[r2SCAN] orthorhombic Y2AgGa3 (space group Fmmm, No. 69): L* value = 73, CIE a* = 5, CIELAB b* = 0.00, C* value in CIELAB color space = 5
[r2SCAN] monoclinic Pt3Au5 (space group P2/m, No. 10): L* value = 84, CIE a* = 1, CIELAB b* = 6, C* value in CIELAB color space = 7
[r2SCAN] rhombohedral Mg2GaAs (space group R-3m, No. 166): L* value = 66, CIE a* = 1, CIELAB b* = -8, C* value in CIELAB color space = 8
[r2SCAN] monoclinic SrZn11Ga (space group C2/m, No. 12): L* value = 90, CIE a* = 0.00, CIELAB b* = -1, C* value in CIELAB color space = 1
[r2SCAN] orthorhombic CaCu5P2 (space group Immm, No. 71): L* value = 64, CIE a* = -5, CIELAB b* = -9, C* value in CIELAB color space = 10
[r2SCAN] tetragonal Ba2CuGa3Sn4 (space group P-4m2, No. 115): L* value = 81, CIE a* = 1, CIELAB b* = 0.00, C* value in CIELAB color space = 1
[r2SCAN] orthorhombic CaAu10In (space group Pmmm, No. 47): L* value = 81, CIE a* = 4, CIELAB b* = 5, C* value in CIELAB color space = 7
[r2SCAN] orthorhombic Sc6AuZn5 (space group Cmmm, No. 65): L* value = 74, CIE a* = 0.00, CIELAB b* = 3, C* value in CIELAB color space = 3
[r2SCAN] hexagonal CaMg2Zn3 (space group P63/mmc, No. 194): L* value = 90, CIE a* = 0.00, CIELAB b* = 0.00, C* value in CIELAB color space = 0.00
[r2SCAN] tetragonal Ca4Mg3Au (space group P4/mmm, No. 123): L* value = 79, CIE a* = 5, CIELAB b* = -1, C* value in CIELAB color space = 5
[r2SCAN] YPdCuSi2 (space group I-4m2): L* value = 72, CIE a* = 4, CIELAB b* = 5, C* value in CIELAB color space = 6
[r2SCAN] PdCu5Zn6 (space group Cmmm): L* value = 91, CIE a* = 5, CIELAB b* = 34, C* value in CIELAB color space = 34